orthorhombic Ga$_4$O$_4$TeSe [Cmmm, #65] by GGA-PBEsol -> formation energy -1.0 eV per atom
TiSnSe [P3m1] by r²SCAN (remark: doubtful: it includes the strain energy of another functional's geometry) -> formation energy -0.6 eV per atom
hexagonal HfC [P6$_3$mc, #186] by LDA (remark: doubtful: it includes the strain energy of another functional's geometry) -> formation energy -0.4 eV per atom; vs expt.: HfC (cubic face-centered, Fm-3m): formation enthalpy = -55 kcal/mol
hexagonal Pd$_4$GeTi [P-6m2, #187] by GGA-PBE (remark: doubtful: it includes the strain energy of another functional's geometry) -> formation energy -0.4 eV per atom
monoclinic SeS$_2$ [C2, #5], C2-ordered, unlike-pair fraction 33% by PBE+D3(BJ) -> formation energy 0.0 eV per atom
tetragonal TaW$_2$Mo$_2$ [I4/mmm, #139] by r²SCAN (remark: doubtful: it includes the strain energy of another functional's geometry) -> formation energy -0.1 eV per atom
orthorhombic ordered Zr$_{0.125}$Ti$_{0.875}$Si [Pmmm, #47] by r²SCAN -> formation energy -0.5 eV per atom
orthorhombic SrScFeO$_4$ [P2$_1$2$_1$2$_1$, #19] by PBE+U -> formation energy -2.8 eV per atom
In4P2AsSb [Amm2] by PBEsol+D3(BJ) -> formation energy -0.1 eV per atom
ordered NbS$_{1.5}$Se$_{0.5}$, free-standing 2D crystal by GGA-PBEsol -> formation energy -1.1 eV per atom
orthorhombic NaLaHf$_2$O$_6$ [Pmm2, #25] by GGA-PBE (remark: doubtful: it includes the strain energy of another functional's geometry) -> formation energy -3.3 eV per atom
HfTe2 [P-3m1] by MACE-MPA-0 (machine-learned potential) (remark: doubtful: it includes the strain energy of another functional's geometry) -> formation energy -0.8 eV per atom
ordered Mo$_{0.5}$W$_{0.5}$STe, free-standing 2D crystal by GGA-PBEsol -> formation energy -0.5 eV per atom
NbMoSeTe3 [P3m1] by rev-vdW-DF2 -> formation energy -0.4 eV per atom
NbPC [R-3m] by PET-OMat-S (machine-learned potential) (remark: doubtful: it includes the strain energy of another functional's geometry) -> formation energy 0.5 eV per atom
orthorhombic ZnTiO$_2$Cl$_2$ [Pmm2, #25] by vdW-DF-cx -> formation energy -2.2 eV per atom
tetragonal ordered AlP$_{0.6}$As$_{0.4}$ [I-4m2, #119] by PET-OMAD-S+D3(BJ) (machine-learned potential) -> formation energy -0.4 eV per atom
trigonal HfTiCN [P3m1, #156] by PBE+SOC (remark: doubtful: it includes the strain energy of another functional's geometry) -> formation energy -1.1 eV per atom
orthorhombic In$_4$N$_3$P [Pmm2, #25] by GGA-PBEsol -> formation energy 0.0 eV per atom
tetragonal Ta$_2$Se$_5$ [I4/mmm, #139] by GGA-PBE -> formation energy -0.3 eV per atom
cubic LiCu$_3$O$_2$ [Pn-3m, #224] by GGA-PBEsol -> formation energy -0.4 eV per atom
monoclinic ordered Sc$_{0.5}$In$_{0.25}$Al$_{0.25}$N [Cm, #8] by r²SCAN+D3(BJ) (remark: doubtful: it includes the strain energy of another functional's geometry) -> formation energy -1.4 eV per atom
monoclinic ordered In$_{0.5}$Ga$_{0.5}$As [Pm, #6] by PET-OMAD-S (machine-learned potential) -> formation energy -0.2 eV per atom
tetragonal CuSe [P4$_2$/mmc, #131] by GGA-PBEsol -> formation energy 0.1 eV per atom; vs expt.: CuSe (P63/mmc): formation enthalpy = -39.5 kJ/mol, or -0.205 eV/atom (298 K)